a NbO₄Zr(001) slab (C2/m) (19.2 Å film) was studied in LDA (remark: doubtful: it includes the strain energy of another functional's geometry), where its surface energy equals 0.84 J m-2.
a CoHf₅Zn₄(110) slab (P4/mmm) (6.8 Å film) was studied in HSE06 (remark: doubtful: it includes the strain energy of another functional's geometry), where its surface energy equals 1.82 J m-2.
a CaPPt(11-20) slab (P-6m2) (16.1 Å film) was studied in PBEsol, where its surface energy equals 1.34 J m-2.
Within PET-OMAD-S (machine-learned potential), an ordered ScTe₀.₅S₀.₅(11-20) slab (R3m) (5.6 Å film) is found to have a surface energy of 1.04 J m-2.
Within r²SCAN, an ordered GaAs₀.₈Sb₀.₂(100) slab (I-4) (18.2 Å film) is found to have a surface energy of 1.00 J m-2.
Within PBEsol, the (110) surface of Y2NiIn (P4/mmm) (4.8 Å film) is found to have a surface energy of 0.98 J m-2.
Within r²SCAN, an AlCaCu(100) slab (I4/mmm) (4.3 Å film) (remark: doubtful: it includes the strain energy of another functional's geometry) is found to have a surface energy of 1.01 J m-2.
Within HISS, a fluorite-type F₂Ra(111) slab (11.0 Å film) (remark: doubtful: it includes the strain energy of another functional's geometry) is found to have a surface energy of 0.28 J m-2.
Within HSE06, a BiScSe(110) slab (P4/nmm) (8.1 Å film) (remark: doubtful: it includes the strain energy of another functional's geometry) is found to have a surface energy of 0.42 J m-2.
a Hg₂S₃SeZn₂(010) slab (Cm) (6.0 Å film) was studied in r²SCAN, where its surface energy equals 0.32 J m-2.
Within BEEF-vdW, a Co₂Ti₂Y(100) slab (I4/mmm) (4.1 Å film) (remark: doubtful: it includes the strain energy of another functional's geometry) is found to have a surface energy of 1.76 J m-2.
Within r²SCAN, a Co₅Si(101) slab (P4/mmm) (7.4 Å film) is found to have a surface energy of 2.43 J m-2.
a CuGeNO(010) slab (Pmc2₁) (13.5 Å film) was studied in r2SCAN+D3(BJ) (remark: doubtful: it includes the strain energy of another functional's geometry), where its surface energy equals 1.62 J m-2.
Within PET-OMat-S (machine-learned potential), an Al₃Mn(100) slab (P4₂/mnm) (15.5 Å film) is found to have a surface energy of 1.64 J m-2.
an Ag₃BaSb₂(110) slab (C2/m) (13.2 Å film) was studied in PBEsol, where its surface energy equals 0.65 J m-2.
The (110) surface of Ba2SrCa (F-43m) (13.3 Å film) was studied in r2SCAN+SOC, where its surface energy equals 0.38 J m-2.
a Ba₃N₂OZn(110) slab (P4/mmm) (11.5 Å film) was studied in HSE06, where its surface energy equals 0.33 J m-2.
a BeTe₂Zn(010) slab (Cm) (8.2 Å film) was studied in MACE-MPA-0 (machine-learned potential), where its surface energy equals 0.25 J m-2.
The (11-20) surface of Ru3Rh3Co (R3m) (6.6 Å film) was studied in PBEsol, where its surface energy equals 2.97 J m-2.
an Al₈CuRu₃(010) slab (Immm) (4.2 Å film) was studied in PBEsol, where its surface energy equals 1.79 J m-2.
a Pd₁₃Rh₂(001) slab (P-1) (7.6 Å film) was studied in HISS (remark: doubtful: it includes the strain energy of another functional's geometry), where its surface energy equals 1.79 J m-2.
Within r²SCAN, a Ba₃O₆Tc(010) slab (C2/m) (12.0 Å film) is found to have a surface energy of 0.66 J m-2.
a Cu₂Ti(100) slab (Cmcm) (15.7 Å film) was studied in PET-OMAD-S (machine-learned potential), where its surface energy equals 2.20 J m-2.
Within PET-OMat-S (machine-learned potential), an InRuSc₂(110) slab (P4/mmm) (6.9 Å film) is found to have a surface energy of 1.41 J m-2.
Within PET-OMat-S (machine-learned potential), a C₄MoTi₂W(11-20) slab (R3m) (7.6 Å film) is found to have a surface energy of 2.57 J m-2.
Within SevenNet-0 (machine-learned potential), a Mn₂Ni₉Pt(0001) slab (P-3m1) (18.4 Å film) is found to have a surface energy of 1.39 J m-2.
an Al₈Au(001) slab (I4/mmm) (4.0 Å film) was studied in HSE06 (remark: doubtful: it includes the strain energy of another functional's geometry), where its surface energy equals 0.94 J m-2.
Within PBEsol, the (110) surface of Sc5SiS4 (I4/m) (17.5 Å film) is found to have a surface energy of 0.96 J m-2.
a CsH₃Na₂(100) slab (Immm) (8.2 Å film) was studied in LDA (remark: doubtful: it includes the strain energy of another functional's geometry), where its surface energy equals 0.45 J m-2.
an Au₂V₃(110) slab (I4/mmm) (6.5 Å film) was studied in r2SCAN+SOC, where its surface energy equals 1.86 J m-2.
Within HSE12s, a GeHfO₄(110) slab (I4₁/amd) (11.8 Å film) (remark: doubtful: it includes the strain energy of another functional's geometry) is found to have a surface energy of 1.31 J m-2.
Within PBEsol, a NiTi₂(010) slab (Cmcm) (8.6 Å film) is found to have a surface energy of 2.35 J m-2.